First-principles data

Task: estimate the PBEsol ΔSCF on r2SCAN+rVV10 geometries result for a C atom (in a molecule with no bond to the surface; bonded to 2 H and 2 C) of intact adsorbed Si(nPr)(OMe)3 on (101) surface of α-cristobalite SiO2 bearing 2.4 trimethylsiloxy and 2.4 OH groups per square nanometer (adsorbed at a surface density of 0.61 × 10¹⁴ per cm²) (remark: its lab check passed, but had no case like this; one of several forms of this termination).
Answer: C 1s binding energy (referenced to the vacuum level of the adsorbate-free surface, calibrated to one measured line) 290.23 eV

Task: estimate the PBEsol ΔSCF on r2SCAN+rVV10 geometries result for a C atom (bonded to N and 3 C) of intact adsorbed Ta(NtBu)(NMe2)3 on hydroxylated α-Al2O3(0001) termination with 15.3 μ-OH/nm² (adsorbed at a surface density of 0.73 × 10¹⁴ per cm²) (remark: its lab check passed, but had no case like this).
Answer: C 1s binding energy (referenced to the vacuum level of the adsorbate-free surface, calibrated to one measured line) 290.03 eV

Task: estimate the r2SCAN ΔSCF on r2SCAN+rVV10 geometries result for a C atom (in C4H13N2Si; bonded to 3 H and N; one of 4 alike) of the adsorbed product of the step O-H* + SiH(NMe2)3 → O-SiH(NMe2)2* + HNMe2 on surface-hydroxylated m-ZrO2(-111) (4.5 OH_br/nm²) (adsorbed at a surface density of 0.75 × 10¹⁴ per cm²) (remark: its lab check passed, but had no case like this; the product may have lower forms).
Answer: C 1s binding energy (referenced to the vacuum level of the adsorbate-free surface, calibrated to one measured line) 290.83 eV

Task: estimate the PBEsol ΔSCF on r2SCAN+rVV10 geometries result for a C atom (bonded to N and 3 C; one of 2 alike) of intact adsorbed Mo(NtBu)2(NMe2)2 on bare Cu(111) surface (adsorbed at a surface density of 0.67 × 10¹⁴ per cm²) (remark: its lab check passed, but had no case like this).
Answer: EB(C 1s) (EF = 0, calibrated to one experimental line) 286.27 eV